Relaxed structures from a DFT study of interstitial H in amorphous In-Si-Zn oxide (In:Si:Zn = 3:1:2)

They can include metastable forms and reference structures, such as a clean host or a free molecule. Learned potentials proposed many of the starting structures, and made any amorphous part.

A periodic cell (HIn30O85Si10Zn20, charge -1), relaxed in HSE06:
146
Lattice="12.2316 0 0 0 12.2316 0 0 0 12.2316" pbc="T T T"
O 9.041 10.763 0.058
Zn 7.824 0.715 0.167
Zn 10.919 1.344 0.153
O 5.416 3.651 0.161
In 4.141 10.965 0.199
O 11.566 11.646 0.199
O 10.611 3.307 0.315
Zn 8.79 6.773 0.326
Si 11.645 4.503 0.365
Zn 3.688 4.674 0.407
O 7.992 5.008 0.47
O 5.003 6.392 0.537
Zn 7.418 9.728 0.466
O 1.235 7.281 0.745
O 11.023 9.075 0.666
O 2.955 2.749 0.79
O 10.956 5.849 0.949
O 0.783 1.461 1.011
In 4.917 1.847 1.041
O 3.77 8.882 1.103
O 6.154 0.177 1.229
O 0.753 4.134 1.199
O 9.312 1.22 1.368
Zn 0.866 11.216 1.385
Si 1.552 2.785 1.614
Zn 8.989 3.268 1.561
In 6.301 4.943 1.713
O 3.19 11.712 1.948
O 6.507 9.499 2.137
O 9.098 7.49 2.303
Si 1.061 7.856 2.253
O 1.336 9.46 2.296
In 4.349 7.052 2.426
O 4.061 4.917 2.451
O 7.31 3.39 2.611
In 10.385 9.218 2.803
O 11.501 11.064 2.85
O 11.876 7.561 2.98
In 3.403 9.839 2.992
In 6.768 11.374 3.029
In 9.855 0.185 3.086
O 2.201 7.076 3.094
Zn 7.394 8.063 3.142
O 4.704 2.018 3.24
O 1.851 2.901 3.187
O 10.227 4.013 3.233
In 10.36 6.074 3.202
O 8.779 10.63 3.224
O 6.323 6.379 3.275
In 3.535 0.455 3.866
O 7.822 0.769 4.007
O 11.012 1.619 4.001
O 4.929 11.048 4.052
In 3.49 3.923 4.187
O 4.264 8.26 4.158
Zn 0.553 10.871 4.239
O 1.581 0.292 4.289
In 6.583 2.478 4.261
Zn 0.773 1.998 4.604
Si 10.525 3.071 4.553
O 2.214 9.784 4.826
O 10.296 9.009 4.863
O 7.321 8.491 5.044
Zn 6.324 5.816 5.134
In 2.266 7.672 5.088
O 5.364 4.011 5.184
O 9.993 6.062 5.265
Zn 8.625 9.964 5.272
O 11.875 3.505 5.401
O 9.172 2.911 5.464
O 3.158 5.728 5.516
In 5.564 9.37 5.488
O 2.503 2.712 5.758
O 9.922 11.627 5.911
O 3.707 0.352 6.109
In 8.311 0.72 6.138
O 0.273 10.866 6.15
O 7.072 11.116 6.063
O 6.444 1.751 6.318
O 0.687 7.411 6.33
In 10.854 7.665 6.29
Zn 9.062 4.728 6.351
O 5.34 6.957 6.498
In 2.36 10.775 6.676
Si 2.93 1.61 6.842
Si 11.071 10.963 6.836
Zn 5.495 12.012 6.811
O 7.203 5.043 6.875
Si 3.947 6.16 6.864
O 4.345 10.044 6.999
In 5.7 3.471 7.333
Zn 0.031 4.023 7.272
O 1.631 0.74 7.423
O 10.657 9.557 7.491
O 3.062 7.295 7.622
O 10.398 4.376 7.793
O 4.312 5.011 7.935
O 3.841 2.205 8.01
O 11.378 11.99 8.122
O 8.784 1.173 8.165
In 6.727 6.772 8.176
O 8.698 7.16 8.236
O 11.981 2.298 8.274
O 11.257 7.185 8.416
In 1.093 7.337 8.427
Si 0.353 0.84 8.47
O 2.026 9.752 8.49
Zn 3.972 8.847 8.604
O 1.131 5.035 8.746
O 5.602 12.181 8.744
In 10.003 2.675 9.04
O 5.94 8.587 9.018
O 8.496 10.251 9.027
Zn 7.121 1.268 9.178
In 9.778 8.679 9.232
In 9.905 5.761 9.264
O 6.084 2.862 9.365
Zn 4.585 1.437 9.648
In 6.557 10.547 9.637
In 9.516 11.882 9.699
O 0.952 0.215 9.834
Zn 4.106 5.743 9.788
O 8.85 4.139 9.946
O 6.09 5.835 10.017
In 0.953 10.324 10.176
Si 1.364 4.417 10.259
O 3.777 7.696 10.35
O 1.471 2.842 10.416
O 0.941 8.185 10.439
O 10.453 1.258 10.478
O 10.954 10.151 10.466
O 7.604 0.048 10.587
O 9.984 7.169 10.835
O 2.694 5.109 10.941
In 7.036 4.055 10.971
O 12.223 4.984 11.092
In 5.707 7.73 11.213
O 4.054 0.803 11.418
O 5.662 10.025 11.447
In 1.958 1.116 11.473
H 7.578 2.375 11.843
In 11.768 7.373 11.797
O 7.607 8.065 11.788
O 2.056 11.034 11.815
Zn 2.66 8 11.86
Si 10.586 10.415 12.091

A periodic cell (HIn30O85Si10Zn20, charge +1), relaxed in r2SCAN:
146
Lattice="12.2316 0 0 0 12.2316 0 0 0 12.2316" pbc="T T T"
O 7.374 8.186 0.004
O 5.542 3.495 0.145
O 11.848 11.531 0.227
Zn 11.018 1.296 0.296
O 10.617 3.295 0.355
Si 11.648 4.503 0.422
Zn 3.761 4.627 0.366
Zn 8.699 6.817 0.4
O 7.94 5.02 0.454
Zn 7.908 0.348 0.624
O 1.209 7.329 0.63
O 10.921 9.009 0.624
O 2.952 2.799 0.749
O 4.973 6.249 0.654
O 3.989 8.928 0.811
O 0.779 1.512 0.919
In 4.916 1.712 1.029
O 10.941 5.853 0.985
Zn 1.262 11.038 1.108
O 6.037 12.106 1.215
O 0.738 4.149 1.32
H 6.627 8.821 1.429
O 9.41 1.166 1.513
Si 1.559 2.779 1.619
Zn 9.124 3.145 1.722
In 6.355 4.743 1.795
O 3.084 11.636 1.81
Si 1.055 7.803 2.17
O 1.438 9.396 2.205
O 6.21 8.977 2.307
O 9.039 7.389 2.371
O 4.156 4.711 2.525
O 7.357 3.135 2.622
In 4.41 6.811 2.611
O 8.661 10.63 2.584
In 10.22 9.173 2.781
In 3.521 9.693 2.85
O 2.195 6.966 2.978
O 11.887 7.593 3
O 11.354 10.921 2.96
O 4.702 1.882 3.166
O 1.89 2.634 3.19
In 10.403 6.027 3.202
In 6.733 10.921 3.202
In 9.79 0.055 3.311
O 10.221 3.961 3.258
O 6.438 6.18 3.403
Zn 7.464 7.872 3.429
In 3.452 0.352 3.776
O 11.083 1.583 3.972
O 4.814 10.955 4.028
Zn 0.55 10.675 4.105
O 7.737 0.446 4.217
In 3.439 3.785 4.24
O 4.186 8.136 4.187
In 6.534 2.214 4.272
O 1.594 0.075 4.621
Si 10.568 3.012 4.565
Zn 0.756 1.862 4.676
O 2.178 9.655 4.719
O 7.075 9.189 4.829
O 9.867 8.918 4.863
In 2.104 7.562 5.005
O 5.325 3.797 5.227
Zn 6.4 5.463 5.157
O 9.846 5.998 5.247
O 11.884 3.513 5.398
O 3.113 5.617 5.431
O 9.224 2.806 5.501
O 2.302 2.808 5.843
In 5.274 9.098 5.774
O 10.004 11.818 5.77
O 3.908 0.726 5.913
Zn 8.527 9.948 5.882
O 0.075 10.454 6.063
O 5.373 6.834 6.249
O 0.517 7.186 6.221
In 10.713 7.641 6.212
In 8.413 0.81 6.356
O 6.544 1.749 6.414
Zn 9.097 4.603 6.389
In 2.165 10.835 6.472
Si 3.936 6.157 6.716
Si 2.955 1.694 6.806
Si 10.998 11.011 6.779
Zn 5.478 12.202 6.785
O 7.224 4.947 6.93
O 7.243 11.164 6.877
O 4.18 10.392 6.991
Zn 0.086 4.035 7.239
O 3.042 7.391 7.313
O 1.746 0.668 7.381
In 5.653 3.435 7.383
O 10.075 9.82 7.405
O 10.448 4.398 7.861
O 4.357 5.157 7.924
O 3.804 2.303 8.031
O 11.546 11.922 8.049
In 6.622 6.71 8.119
O 5.778 8.656 8.098
O 12.051 2.269 8.196
O 8.565 7.276 8.239
In 1.025 7.382 8.288
O 11.129 7.371 8.329
O 1.84 9.629 8.263
Si 0.446 0.823 8.432
O 8.864 1.209 8.397
Zn 3.772 8.926 8.511
O 1.102 5.168 8.731
O 5.64 0.165 8.786
In 6.428 10.478 8.847
In 10.159 2.719 9.215
In 9.781 5.836 9.213
In 9.751 8.775 9.225
Zn 7.126 1.409 9.336
O 6.018 3.001 9.45
Zn 4.548 1.531 9.68
O 8.333 10.249 9.677
O 1.099 0.223 9.807
Zn 4.059 5.92 9.753
O 8.814 4.152 9.974
In 0.925 10.306 9.993
O 6.041 6.077 10.088
In 9.394 12.053 10.059
Si 1.374 4.546 10.237
O 3.781 7.857 10.226
O 1.458 2.96 10.277
O 0.859 8.116 10.312
O 11.037 10.153 10.418
O 10.768 1.253 10.561
O 9.829 7.202 10.845
In 6.961 4.285 10.924
O 2.734 5.167 10.924
O 5.758 10.062 10.94
O 7.745 0.761 11.001
O 0.008 5.016 11.149
O 3.978 0.793 11.402
In 1.934 1.334 11.385
In 5.452 7.851 11.563
Zn 7.683 9.926 11.589
O 2.249 10.477 11.587
In 11.712 7.324 11.717
Zn 2.488 8.372 11.699
Si 10.77 10.406 12.068
O 9.253 10.993 12.096
In 4.328 10.968 12.222

A periodic cell (HIn30O85Si10Zn20, charge +1), relaxed in HSE06:
146
Lattice="12.2316 0 0 0 12.2316 0 0 0 12.2316" pbc="T T T"
O 5.554 3.49 0.156
O 11.839 11.525 0.24
Zn 11.018 1.297 0.292
O 10.622 3.299 0.391
Si 11.657 4.502 0.436
Zn 3.768 4.624 0.358
O 7.885 5.077 0.417
Zn 8.679 6.85 0.392
Zn 7.91 0.361 0.613
O 1.208 7.349 0.636
O 10.916 9.011 0.628
O 2.962 2.799 0.744
O 4.936 6.262 0.682
O 3.998 8.965 0.786
O 0.796 1.519 0.891
In 4.903 1.714 1.026
O 10.962 5.852 0.999
Zn 1.272 11.02 1.093
O 6.035 12.136 1.202
O 0.752 4.145 1.318
H 6.634 8.861 1.415
O 9.414 1.152 1.526
Si 1.57 2.776 1.608
Zn 9.159 3.111 1.792
In 6.362 4.749 1.787
O 3.098 11.624 1.802
Si 1.052 7.808 2.177
O 1.454 9.393 2.221
O 6.228 9.026 2.291
O 9.043 7.393 2.379
O 4.162 4.678 2.541
In 4.377 6.753 2.645
O 8.668 10.634 2.623
O 7.375 3.18 2.656
In 10.216 9.177 2.794
In 3.545 9.683 2.822
O 2.178 6.957 2.988
O 11.884 7.6 2.999
O 11.35 10.91 2.983
O 4.71 1.857 3.163
O 1.895 2.631 3.175
In 10.404 6.036 3.206
In 6.74 10.936 3.201
In 9.8 0.049 3.318
O 10.244 3.972 3.29
O 6.419 6.183 3.395
Zn 7.437 7.882 3.406
In 3.466 0.328 3.77
O 11.073 1.585 3.986
O 4.822 10.943 4.003
Zn 0.566 10.675 4.111
O 7.736 0.461 4.215
In 3.44 3.766 4.246
O 4.186 8.133 4.157
In 6.53 2.215 4.263
O 1.615 0.072 4.605
Si 10.581 3.015 4.59
Zn 0.763 1.852 4.654
O 2.191 9.644 4.733
O 7.063 9.188 4.832
O 9.872 8.909 4.871
In 2.105 7.566 5.005
O 5.321 3.786 5.225
Zn 6.368 5.467 5.155
O 9.88 5.999 5.251
O 11.899 3.497 5.417
O 3.116 5.625 5.422
O 9.24 2.814 5.522
O 2.329 2.782 5.821
In 5.264 9.092 5.753
O 9.993 11.814 5.781
O 3.913 0.691 5.913
Zn 8.528 9.949 5.872
O 0.08 10.476 6.066
O 0.529 7.219 6.229
In 10.733 7.642 6.203
O 5.355 6.844 6.256
In 8.413 0.815 6.354
O 6.556 1.763 6.404
Zn 9.095 4.617 6.394
In 2.165 10.814 6.478
Si 3.925 6.154 6.719
Si 2.965 1.671 6.791
Si 10.997 11.011 6.781
Zn 5.494 12.209 6.786
O 7.211 4.964 6.927
O 7.25 11.172 6.874
O 4.172 10.358 6.975
Zn 0.064 4.027 7.265
O 3.029 7.37 7.334
O 1.746 0.664 7.375
In 5.656 3.438 7.376
O 10.09 9.815 7.408
O 10.433 4.396 7.887
O 4.351 5.145 7.911
O 3.817 2.286 8.007
O 11.546 11.925 8.045
In 6.615 6.717 8.124
O 5.788 8.658 8.098
O 12.044 2.261 8.212
O 8.549 7.265 8.291
In 1.008 7.384 8.295
O 11.115 7.362 8.314
O 1.834 9.63 8.272
Si 0.446 0.819 8.426
O 8.866 1.203 8.392
Zn 3.776 8.914 8.506
O 1.088 5.181 8.746
O 5.651 0.149 8.781
In 6.442 10.47 8.835
In 10.141 2.71 9.214
In 9.769 5.833 9.232
In 9.759 8.768 9.22
Zn 7.13 1.402 9.33
O 6.026 2.996 9.438
Zn 4.556 1.518 9.662
Zn 4.052 5.925 9.743
O 8.345 10.248 9.66
O 1.093 0.223 9.801
O 8.811 4.146 9.986
In 0.917 10.305 9.99
O 6.027 6.07 10.076
In 9.393 12.047 10.061
Si 1.372 4.552 10.243
O 3.788 7.859 10.235
O 1.478 2.971 10.262
O 0.839 8.116 10.309
O 11.039 10.152 10.424
O 10.742 1.257 10.562
O 9.849 7.205 10.845
In 6.95 4.298 10.909
O 2.732 5.17 10.921
O 5.745 10.079 10.92
O 7.748 0.736 10.987
O 0.011 5.004 11.162
O 3.961 0.797 11.392
In 1.932 1.349 11.362
In 5.428 7.859 11.589
Zn 7.664 9.936 11.56
O 2.239 10.477 11.572
In 11.713 7.329 11.734
Zn 2.482 8.383 11.69
Si 10.765 10.404 12.069
O 9.248 10.982 12.092
O 7.344 8.206 12.226
In 4.324 10.98 12.201
